Rh2HfGe in Cmcm by r2SCAN → wavelength of the dip in R(λ) 390 nm, reflectivity at the bottom of the spectral dip 41 %
Hf2Pd3Zn in P4mm by r2SCAN (remark: metallic, and in good metals electrons carry most of the heat) → Pugh's ratio B/G 2.83, longitudinal wave velocity 4.39 km/s, shear sound velocity 2.15 km/s, mean acoustic wave velocity 2.42 km/s, Debye characteristic temperature 281 K, minimum lattice thermal conductivity 0.74 W/m·K
CrSiSe2F in P4/mmm by r2SCAN → mean atomic volume 18 A^3/atom
Cr2Mn3C2 in C2/c by r2SCAN → slope of ln(magnetic moment) vs. ln(volume) 1.61, hydrostatic bulk modulus 144 GPa
PtGe2 (platinum digermanide) in Cmce by r2SCAN (remark: metallic, and in good metals electrons carry most of the heat) → Pugh's ratio B/G 4.94, longitudinal wave velocity 3.98 km/s, shear sound velocity 1.59 km/s, mean acoustic wave velocity 1.80 km/s, Debye characteristic temperature 207 K, minimum lattice thermal conductivity 0.59 W/m·K
Mg6Pd2Au in P-3m1 by r2SCAN → formation energy from the elements -0.5 eV per atom
LaYCuAg in F-43m by r2SCAN → mean atomic volume 24 A^3/atom
Co2Ni4Pt3 in C2/m by r2SCAN → site-resolved magnetic moment (Co) 2.14 Bohr magnetons
BaPdSi4 in C2/m by r2SCAN → Ba 5d partial density of states at the Fermi level per eV per Ba atom 0.12, Pd 4d partial density of states at the Fermi level per eV per Pd atom 0.11, Si 3p partial density of states at the Fermi level per eV per Si atom 0.12
TlCuHfS3 in Cmcm by r2SCAN → splitting of the top two valence bands 0.23 eV
Cr2CoIr in P4/mmm by r2SCAN → magnetization M 0.3 Bohr magnetons per atom
Fe2Ni9Al in P4/mmm by r2SCAN → N(E_F) 0.49 per eV per atom
Sc3Ni2Ir in P-3m1 by r2SCAN → mean atomic volume 16 A^3/atom
BiAuS2 in R-3m by HSE06 → calculated E_g 1.4 eV
MgNi2TeO6 in P21/c by HSE06 → magnitude of the largest Ni magnetic moment within atomic spheres 1.70 Bohr magnetons
Ca3AgZn in P21/m by r2SCAN → CIELAB lightness L* 89, a* -2, yellowness (b*) 7, CIE 1976 a,b chroma 7